| formula | symmetry | functional | remark | result |
|---|---|---|---|---|
| HfZr₅Zn₆ | Cmmm | r2SCAN | metallic, and in good metals electrons carry most of the heat | B/G 2.20; longitudinal sound velocity 4.90 km s⁻¹; vt 2.61 km s⁻¹; average sound velocity 2.91 km s⁻¹; Debye temperature (ΘD) 329 K; minimum lattice thermal conductivity 0.81 W/m·K |
| La₃ZnO₆ | Cmc2₁ | HSE06 | - | highest O on-site moment magnitude within atom-centered spheres 0.58 μ_B |
| C13H21BrMgO | P-1 | r²SCAN+rVV10 shifted to the HSE06 gap | - | direct absorption edge (α = 1 μm⁻¹) 5.12 eV; theoretical E_onset − Eg 0.03 eV; direct absorption edge (α = 10 μm⁻¹) 5.16 eV; direct-transition absorption coefficient α(589 nm) 0.00 per μm; maximum theoretical PV efficiency for a 0.5-micrometer-thick absorber (direct absorption only) 0.0 % |
| ordered LaGa₁.₅Al₂.₅ | P4̄m2 | r2SCAN | - | heat of formation -0.47 eV/atom |
| Cd₂As₂PI | C2/c | r²SCAN+rVV10 | - | average net Bader charge per Cd atom 0.66 e; average net Bader charge per As atom -0.18 e; average net Bader charge per P atom -0.42 e; average net Bader charge per I atom -0.54 e |
| Pd4Zn3Si | I4/mmm | r2SCAN | - | EFG Vzz (Pd) -2.31 ×10²¹ V/m²; electric field gradient asymmetry η at the palladium nucleus 0.73; absolute value of eQV_zz/h at the palladium nucleus 36.8 MHz; highest ν_NQR(Pd) 10.2 MHz; EFG Vzz (Si) -0.06 ×10²¹ V/m²; electric field gradient asymmetry η at the silicon nucleus 0.00 |
| Mg₂CoRh₅B₂ | P4/mbm | r2SCAN | - | electron occupation of the 3d subshell per cobalt atom 7.5; normalized first moment of the occupied Co 3d projected density of states about EF -3.30 eV; electron occupation of the 4d subshell per rhodium atom 8.4; normalized first moment of the occupied Rh 4d projected density of states about EF -2.90 eV; electron occupation of the 2p subshell per boron atom 2.5; normalized first moment of the occupied B 2p projected density of states about EF -4.65 eV |
| BaZn₂Si₂ | I4/mmm | r2SCAN | metallic, and in good metals electrons carry most of the heat | electronic thermal conductivity from the Wiedemann–Franz law at 300 K 31 W/m·K; B/G 1.35; longitudinal sound velocity 5.05 km s⁻¹; vt 3.08 km s⁻¹; average sound velocity 3.40 km s⁻¹; Debye temperature (ΘD) 371 K; minimum lattice thermal conductivity 0.83 W/m·K |
| Rb2LiVCl6 | C2/m | r²SCAN+U+rVV10 | - | minimum V–Cl interatomic distance 2.39 Å; minimum Li–Cl interatomic distance 2.49 Å; minimum Rb–Cl interatomic distance 3.46 Å |
| FeRh₄ZnGa₂ | P4/mmm | r2SCAN | - | Bader volume averaged over Fe sites 9.9 Å^3; Bader volume averaged over Rh sites 16.2 Å^3; Bader volume averaged over Zn sites 10.2 Å^3; Bader volume averaged over Ga sites 10.9 Å^3 |
| BaSr₂Zn | P4mm | r2SCAN | - | average net Bader charge per Ba atom 0.82 e; average net Bader charge per Sr atom 0.41 e; average net Bader charge per Zn atom -1.63 e |
| HfMoAl | Imma | r2SCAN | - | reflectance (λ = 450 nm) 57 %; reflectance (λ = 550 nm) 58 %; reflectance (λ = 633 nm) 59 %; reflectance (λ = 650 nm) 59 % |
| CrNi₂B₄ | Immm | r2SCAN | - | Cr 3d PDOS at EF (states/eV/Cr atom) 0.58; Ni 3d PDOS at EF (states/eV/Ni atom) 0.52; B 2p PDOS at EF (states/eV/B atom) 0.14 |
| Sc₂Ag₄Zn₃ | Fmmm | r2SCAN | - | first-neighbor distance r(Zn–Zn) 2.51 Å; first-neighbor distance r(Ag–Ag) 2.66 Å; minimum Sc–Ag interatomic distance 2.95 Å |
| Ca2Pt7GaAs3 | I-4m2 | r2SCAN | - | reflectance (λ = 450 nm) 47 %; reflectance (λ = 550 nm) 55 %; reflectance (λ = 633 nm) 57 %; reflectance (λ = 650 nm) 58 % |
| Mn₃P | Cmcm | r2SCAN | - | total magnetic moment per atom 0.00 μ_B/atom |
| Sr₃Sn₂As₄ | C2/c | r²SCAN+rVV10 | - | second-order elastic constant C46 -3.4 GPa |
| C₂H₉N₄O₄PS | P1̄ | HSE06 | - | theoretical smallest direct band-gap energy Eg,dir 4.63 eV; theoretical band gap with SOC 4.53 eV |
| C3H9Al3NO14P3 | Cc | HSE06 | - | theoretical band gap Eg 6.62 eV |
| CuGa₅ | I4/mcm | r2SCAN | - | bulk modulus 75 GPa |
| Hf₄FeZn₃ | P4/mmm | r2SCAN | metallic, and in good metals electrons carry most of the heat | B/G 2.28; longitudinal sound velocity 4.16 km s⁻¹; vt 2.19 km s⁻¹; average sound velocity 2.45 km s⁻¹; Debye temperature (ΘD) 282 K; minimum lattice thermal conductivity 0.71 W/m·K |
| La₂Ti₂SiO₉ | C2/m | GW (G0W0@r²SCAN) | - | theoretical smallest direct band-gap energy Eg,dir 4.77 eV; Z_VBM 0.75; quasiparticle weight at the conduction band minimum 0.75; theoretical band gap with SOC 4.77 eV; theoretical min. direct gap (incl. SOC) 4.77 eV |
| Sr₃CuGe₃ | C2/m | r2SCAN | - | Sr 4d PDOS at EF (states/eV/Sr atom) 0.28; Cu 3d PDOS at EF (states/eV/Cu atom) 0.12; Ge 4s PDOS at EF (states/eV/Ge atom) 0.007; Ge 4p PDOS at EF (states/eV/Ge atom) 0.38 |
| H3SI | R3m | r²SCAN+rVV10 | - | cell volume per atom 17.6 A^3/atom |